Q: What does r2SCAN+rVV10 give for a surface O atom (bonded to 2 Al, and to Si of the adsorbate; 0.2 Å above the adsorbate-free surface's top heavy atom) beside intact adsorbed SiH2(NEt2)2 on bare α-Al2O3(0001) (coverage 0.73 per nm²) (remark: partly dissociated, with a bond stretched by over 18%)?
A: The min. O-Al bond distance is 1.85 Å, the longest O-Al bond distance is 1.94 Å and the surface–adsorbate O–Si bond length is 1.74 Å.